{"compound": "clean Si-Co-Si trilayer-terminated CoSi2(111)", "system": "surface Co atom (bonded to 7 Si, and to C of the adsorbate; 0.2 Å below the adsorbate-free surface's top heavy atom) beside intact adsorbed Mo(CO)6, adsorbate coverage of 0.91 per nm²", "method": "r2SCAN ΔSCF on r2SCAN+rVV10 geometries", "remark": "its lab check passed, but had no case like this; its calibration, in a metal, may not carry over; at best metastable, as a reacted form is lower", "BE(Co 2p3/2) relative to the Fermi edge with single-line experimental calibration [eV]": 778.98}
{"compound": "pristine Co(0001)", "system": "surface Co atom (bonded to 9 Co, and to Br of the adsorbate; 0.1 Å above the adsorbate-free surface's top heavy atom; one of 3 alike) beside reacted HBr (split into Br (on Co) and H (on Co)), adsorbate coverage of 1.19 per nm²", "method": "r2SCAN ΔSCF on r2SCAN+rVV10 geometries", "remark": "its calibration, in a metal, may not carry over; other products may be lower; about the mean of a spin-split line", "BE(Co 2p3/2) relative to the Fermi edge with single-line experimental calibration [eV]": 778.27}